Calculated properties

With rev-vdW-DF2, we obtain for H* on Al/Co-terminated CoAl(110) with 3.3 N(CH3)2* per nm² (simulation cell of 0.91 nm² in the surface plane) a Bader charge on the adsorbate (net) of -0.43 e, a change in work function due to adsorption of -0.01 eV and a harmonic ν_max of the adsorbate of 1138 cm-1. Calculations on CH3CH2OH* → CH3CHOH* + H* on Cp-precovered Mo(110) (2.3 Cp/nm²) (simulation cell of 1.75 nm² in the surface plane) with harmonic transition-state theory on RPBE//rev-vdW-DF2 yield a log10 of the reverse rate constant in s⁻¹ at 300 °C, per site at unit coverages of 2.7. With r²SCAN on r²SCAN+rVV10 geometries, we obtain for an Al atom (bonded to 9 Cu of the surface) of the adsorbed product of the step AlMe* → Al* + Me* (earlier: AlMe3 monomer dissociates at its bond to Me, then the fragment gives Me to the face) on clean Cu(111) surface (adsorption density 1.14 nm⁻²) (remark: the product may have lower forms) a net Bader charge of the aluminum atom in the ground state of 1.42 e, a Bader charge of Al with the core hole (hole charge included) of -0.01 e and an extra electrons in the adsorbate's Bader volumes with the core hole relative to the ground state (overestimate of charge transfer) of 2.42. With DD-r²SCAN, we obtain for a substitutional Sn impurity at the Zn site in cubic ZnSe (N↑ − N↓ equivalent to 1 μB at q = +1 and 0 μB at q = 0) a (1+/0) defect level above the top of the valence band of 1.66 eV and a (1+/0) defect level below the bottom of the conduction band of 1.15 eV. Calculations on a pair made of F in an interstitial position and a missing Ga atom in wurtzite GaN (N↑ − N↓ equivalent to 1 μB at q = +1 and 2 μB at q = 0) with HISS (remark: the spin is unsure; may be a broken-symmetry spin state; the same atoms are lower as another defect; other motions may carry the capture; such barriers missed their lab check, and real ones can be far lower) yield a Marcus barrier height for electron trapping at the defect with charge +1 of 0.99 eV. Calculations on an O atom (bonded to 1 In and 3 Ga; 3.65 Å from the defect) at interstitial H (charge -1; as a hydroxyl; nearest metals Ga at 2.6 Å, In at 2.7 Å, Ga at 2.8 Å, Ga at 2.9 Å and Ga at 3.2 Å) in amorphous In-Ga-O with In:Ga = 1:5 with r²SCAN (remark: not checked against measurements; a learned potential made the glass; metals trap two of the electrons, and in HSE06 such forms are almost never as stable as charge +1; includes a lasting rearrangement of the glass; without the cell's charged background, about 0.2 eV higher per unit of positive charge; with the core hole its sign may differ) yield an initial-state O 1s core-level binding energy shift relative to the O average in the defect-free film of 0.23 eV and an initial-state oxygen 1s core-electron binding energy minus that of the same atom without the defect of 0.43 eV. Calculations on the oxidative addition reaction CuI + CH4 → CuH(CH3)I in the gas phase with ωB97X-D3(BJ) (remark: a species has a lower, rearranged form; a species is a high-lying triplet, not what would really form) yield a C···H separation in the product after cleavage of this bond of 3.36 Å, a MBO(C···H) for the cleaved bond in the product of 0.00, an interatomic distance R(Cu-C) of the newly created bond in the product of 2.06 Å, a Mayer bond order (MBO) of the newly formed Cu–C bond in the product of 0.61, an interatomic distance R(Cu-H) of the newly created bond in the product of 1.54 Å and a Mayer bond order (MBO) of the newly formed Cu–H bond in the product of 0.74. With r²SCAN, we obtain for a substitutional Mn impurity at the Rh site in RhSi (rhodium silicide) [Pnma] (element-rich limits at μi = μi(pure element) or where a vacancy formation energy reaches zero, other compounds neglected) (remark: not checked against measurements) a dissolution energy of Mn from bulk Mn (Rh-rich) of 1.14 eV and a dissolution energy of Mn from bulk Mn (Si-rich) of -0.55 eV. Calculations on the band of the umbrella of CH3 bonded to C (2 modes per cell) at the reacting site after the step ZnEt2 → ZnEt* + Et* on bare Ru(0001) (1.0 nm² cell) with rev-vdW-DF2 (remark: not checked against measurements; the product may have lower forms) yield an IR intensity per cell with the field normal to the surface of 3.8 km/mol. With HSE06, we obtain for Fe on Si's site in 3C-SiC [F-43m] (3C polytype, charge +1, spin 1/2, about D2d symmetry, nucleus: Si with 4 C at 1.88 to 1.89 Å, 4.36 Å from the atom with the most spin, mean of 2 alike) (remark: the ground state is unsure; may be spin-contaminated; the isotropic part lacks core polarization) a smallest-magnitude principal value of the ²⁹Si hyperfine tensor of -0.78 MHz, an intermediate-magnitude principal value of the ²⁹Si hyperfine tensor of -0.85 MHz and a silicon-29 hyperfine interaction along the principal axis of strongest coupling of -1.60 MHz. Calculations on Cl migration by the interstitial mechanism in Ti2AlN [P63/mmc] (at the highest saddle for diffusion within the (001) plane, Cl next to 3 Al and 3 Ti and 1 N) with r²SCAN yield a QTAIM atomic charge q(Cl) of -1.46 e and a V_Bader(Cl) of 18.1 Å^3. Calculations on a surface Si atom (bonded to 3 N, and to C of the adsorbate; 0.2 Å below the adsorbate-free surface's top heavy atom) beside intact adsorbed RuCp2 on bare (0001) β-Si3N4 (adsorption density 0.67 nm⁻²) with PBEsol ΔSCF on r²SCAN+rVV10 geometries (remark: its lab check passed, but had no case like this; the surface is metastable, as it has a lower form; partly dissociated, with a bond stretched by over 18%) yield a Si 2p3/2 BE shift from the substrate signal of -0.71 eV. Calculations on the gas-phase ligand exchange ReCl5 + Al(CH3)3 → Re(CH3)Cl4 + Al(CH3)2Cl with transition-state theory with Eckart tunneling on ωB97M-V//ωB97X-D3(BJ) (remark: not checked against measurements; in ωB97M-V at 300 °C it's limited by collisions, so only an upper bound; a far lower saddle may exist; overstated, as the saddle lies below the reactants; a second search found a slower path, over a saddle; strong spin-orbit coupling is left out) yield a base-10 logarithm of the limiting high-pressure rate constant k∞ in cm³ molecule⁻¹ s⁻¹ at 100 °C of -9.5, a base-10 logarithm of the limiting high-pressure rate constant k∞ in cm³ molecule⁻¹ s⁻¹ at 200 °C of -9.5, a base-10 logarithm of the limiting high-pressure rate constant k∞ in cm³ molecule⁻¹ s⁻¹ at 300 °C of -9.5 and a base-10 logarithm of the limiting high-pressure rate constant k∞ in cm³ molecule⁻¹ s⁻¹ at 400 °C of -9.8. Calculations on the reaction O-AlMe2* + glycol → O-AlMe(OCH2CH2OH)* + CH4 (co-reactant's ligand exchange; following O-H* + AlMe3 → O-AlMe2* + CH4; the grafted Al is bonded to one O and one OH of the surface) on α-cristobalite SiO2(101) with 4.9 single silanols per nm² (1.63 nm² cell) with rev-vdW-DF2//r²SCAN+rVV10 (remark: not checked against measurements) yield an energy of reaction ΔEr (reactants and products both separated) of -1.66 eV, a net energy change from isolated reactants to isolated products at the most favorable site examined of -2.32 eV, a ΔE_rxn from separated reactants to products still adsorbed on the surface of -1.78 eV and a desorption energy of the gaseous byproduct of 0.12 eV. With HSE06 ΔSCF on r²SCAN+rVV10 geometries, we obtain for a surface Y atom (bonded to 5 O, and to O of the adsorbate; 0.8 Å below the adsorbate-free surface's top heavy atom; one of 2 alike) beside reacted MeOH (split into CH3O (on Y) and H (on O)) on bare bixbyite Y2O3(111) (coverage 0.52 per nm²) (remark: its lab check passed, but had no case like this; other products may be lower; less sure for a transition metal in a compound) an Y 3d5/2 BE shift from the substrate signal of 0.31 eV. With r²SCAN+rVV10, we obtain for a free-standing rutile (P42/mnm) TiO2(110) slab with 6 cation layers (2×1 supercell, non-passivated, 2 Sm_Ti and 1 V_O in each 38 Å² cell, dopants placed in the interior (middle) layers) (remark: not checked against measurements) an average bond-vector distortion on doping, cation layer 1 from the surface, two-face average of 0.02 Å, an average bond-vector distortion on doping, cation layer 2 from the surface, two-face average of 0.09 Å and an average bond-vector distortion on doping, cation layer 3 from the surface, two-face average of 0.78 Å. Calculations on a pair made of substitutional Te and substitutional S in diamond cubic Si [Fd-3m] (charge +1, spin 1/2, about Cs symmetry, nucleus: Si with 1 S at 2.31 Å and 3 Si at 2.33 to 2.35 Å, with the most spin, mean of 2 alike) with DD-PBE0 on HSE06 geometries (remark: probably depends on the cell's size; sensitive to the k-mesh) yield a local spin population from Voronoi analysis of 0.081 electrons. Calculations on O on As's site in zinc-blende AlAs [F-43m] (charge -1, Cs symmetry, local vibrational mode: the 8th highest of 8, mostly of atoms other than the defect's O, in a phonon gap) with r²SCAN yield a squared amplitude of the normalized mass-weighted eigenvector on a nearby As atom (3rd largest value among 3 such atoms) of 0.04. With HSE06-D3(BJ)//r²SCAN+rVV10, we obtain for the reaction In* + 3 F* + 2 THF(g) → In vacancy + InF3(THF)2(g) at a top In atom (originally bonded to 6 F) on InF3(01-12) (1.17 nm² cell) (remark: not checked against measurements) a total reaction energy per atom removed of 2.71 eV. With r²SCAN, we obtain for polar orthorhombic (Pca21) HfO2 with Tb on 6.25% of the cation sites and compensating vacancies on 1.56% of the O sites (stress-free, one quasi-random Hf30Tb2O63 cell, uniform polarization reversal through the tetragonal structure) (remark: not checked against measurements; the tetragonal structure is distorted) a switching barrier Eb of 67.6 meV per formula unit, an E_reversed − E_initial (dopants fixed in place) of 21.0 meV per formula unit and a spontaneous polarization Ps (half the switched charge along c) of 47.4 μC/cm². With RPBE at r²SCAN's lattice, we obtain for a pair made of H in an interstitial position and a substitutional Mg impurity at the In site in zinc-blende InP [F-43m] (charge 0, C3v symmetry, local vibrational mode: the highest of 8, mainly a stretch of P-H) (remark: the cell may be too small) a harmonic frequency calculated in the 64-atom host supercell with one k-point of 2435 cm-1. Calculations on a Ga atom (bonded to 4 O; 3.28 Å from the defect) at interstitial H (charge -1; as H on metal; nearest metals Ga at 1.6 Å, Ga at 3.3 Å, Ga at 3.4 Å, Ga at 3.5 Å and Ga at 3.5 Å) in amorphous Ga-Zn oxide (Ga:Zn = 2:1) with HSE06 on r²SCAN geometries (remark: such values missed their lab check; a learned potential made the glass; usually not the lowest form at this charge) yield a C_Q (e²qQ/h) of ⁷¹Ga of 20.1 MHz. With optB86b-vdW on r²SCAN geometries, we obtain for Ta diffusing by the vacancy mechanism in NbB2 (niobium boride) [P6/mmm] (substitutional on the Nb site, paired with V_Nb) (remark: the same calculation in r2SCAN missed its lab check) a Q at fixed vacancy concentration of 6.15 eV. Calculations on the aqueous cleavage of the Si-N bond of Si(CH3)3-NHSiH3 (a cluster model of SiCN) by HF with HCl (3 further explicit waters, etchant at 1 mol/L, its parts already together, direct path with no adduct) with ωB97M-V/SMD//B3LYP-D4 (remark: this method missed its lab check; ωB97M-V's Si-N barriers are far below those from measured etch rates) yield an effective activation Gibbs energy at 25 °C (maximum rise above the lowest preceding minimum, reactants included) of 34.3 kJ/mol and a log10 of the Eyring rate constant per bond (s⁻¹) at 25 °C and 1 M preassociated etchant of 6.8. Calculations on the band of the O-H stretch of hydrogen-bonded OH bonded to Ga and In (one mode per cell) at the reacting site before the step O-H* + O-SiMe2(NMe2)* → (O)2SiMe2* + HNMe2 (earlier: SiMe2(NMe2)2 binds at O-H and loses NMe2 as HNMe2) on amorphous InGaZnO4 surface carrying 6.9 × 10¹⁴ OH/cm² (lateral cell size 1.2 nm²) with rev-vdW-DF2 (remark: not checked against measurements; one small patch, and a learned potential made the glass) yield an IR intensity per cell with the field normal to the surface of 780 km/mol. Calculations on c-[C(CH2)CHCHCHCH]* + O* → c-[C(CH)CHCHCHCH]* + OH* on Ir(100) with r²SCAN+rVV10//rev-vdW-DF2 (remark: the same calculation in rev-vdW-DF2 missed its lab check) yield an activation barrier with respect to the separately adsorbed reactants of 1.30 eV. With r²SCAN+rVV10, we obtain for an F atom (bonded to C, and to Zr of the surface; F-C 1.49 Å, F-surface Zr 2.51 Å) of intact adsorbed hexafluorobutadiene on bare monoclinic ZrO2(-111) (coverage 0.75 per nm²) (remark: at best metastable, as a reacted form is lower) a height above the topmost non-hydrogen atom of the adsorbate-free surface of 1.0 Å. With HSEsol, we obtain for a pair made of a substitutional Y impurity at the Hf site and a substitutional Y impurity at the Hf site in hafnon (HfSiO4) (global-minimum configuration found for each charge state) (remark: not checked against measurements) a (0/1−) defect level above the top of the valence band of 0.47 eV, a pressure coefficient of ε(0/-1) − EV of -2 meV/GPa and a pressure coefficient of the depth of the (0/-1) charge transition level below the conduction band edge of 24 meV/GPa. With r²SCAN, we obtain for polar orthorhombic HfO2 (space group 29) with cation-site La at 12.5% and compensating O vacancies on 3.12% of the O sublattice (Hf28La4O62 SQS supercell, one configuration, matched to the polar phase's (001) plane at 0% biaxial strain, own lowest-energy orientation) (remark: not checked against measurements) a total energy relative to the ferroelectric orthorhombic (Pca2_1) film of 0.0 meV per formula unit. With r²SCAN, we obtain for a near-interface Ga vacancy, HfO2 on (110) GaAs (7.1 Å into the GaAs from interface 2, the lower (110) face of GaAs against HfO2, at a site bonded to 4 As, Fermi level at the VBM of GaAs, against α-Ga) (remark: one site in one model; not checked against measurements) a defect formation energy in charge state -1 of 3.77 eV, a defect formation energy in charge state -2 of 3.93 eV and a defect formation energy in charge state -3 of 4.43 eV. Calculations on an O atom (bonded to 3 In and 1 Zn; 3.14 Å from the defect) at an O vacancy (charge +2; the missing O was bonded to 4 In; nearest metals In at 2.2 Å, In at 2.4 Å, In at 2.6 Å, Ga at 2.7 Å and In at 2.8 Å) in a-InGaZnO (In:Ga:Zn = 2:3:1) with LAK on r²SCAN geometries (remark: such values missed their lab check; a learned potential made the glass) yield a ¹⁷O C_Q of -1.69 MHz. Calculations on an O atom (bonded to 2 In and 1 Ga; 3.76 Å from the defect) at interstitial H (charge -1; as H on metal; nearest metals Ga at 1.8 Å, In at 1.9 Å, In at 3.0 Å, In at 3.6 Å and In at 3.7 Å) in amorphous In-Ga-O with In:Ga = 1:1 with r²SCAN (remark: not checked against measurements; a learned potential made the glass; usually not the lowest form at this charge; includes a lasting rearrangement of the glass; without the cell's charged background, about 0.2 eV higher per unit of positive charge; with the core hole its sign may differ) yield an initial-state O 1s core-level binding energy shift relative to the O average in the defect-free film of -0.69 eV and an initial-state oxygen 1s core-electron binding energy minus that of the same atom without the defect of -0.49 eV.